Simulation summary

* La2AgGaS5 (space group Cmc21): r²SCAN + spin-orbit coupling (remark: The undoped crystal's own electrons and holes change the coefficient by 10 μV/K or more up to 10¹⁸ per cm³ at 900 K, and the second set's often at heavier doping and lower temperature too. Those values hang on the gap, and on giving electrons and holes the same relaxation time. r2SCAN usually makes a gap too narrow. HSE06 gives these bands a gap of 2.11 eV) intrinsic thermopower at 900 K -688 μV/K
* tetragonal BaHfN2 (space group P4/nmm): r2SCAN (remark: without LO-TO splitting) top zone-centre optical mode 717 cm-1